Computed values

formula; case; method; remark; ¹⁷O quadrupole coupling constant (C_Q) [MHz]; asymmetry parameter η of the electric field gradient tensor
a-InGaZnO₄ (low density, 5.53 g/cc); "O atom (bonded to 3 Ga; 2.44 Å from the defect) at an O vacancy holding one H (charge +1; as H on metal; the missing O was bonded to 1 In, 1 Ga and 1 Zn; nearest metals Ga at 1.7 Å, Zn at 2.0 Å, In at 2.3 Å, Ga at 2.8 Å and Ga at 3.3 Å)"; DFT-r2SCAN; "such values missed their lab check; a learned potential made the glass; includes a lasting rearrangement of the glass"; 5.89; 0.07